Calculated properties

Ba2NbO(PO4)2F (P21) by r²SCAN -> K_0 47 GPa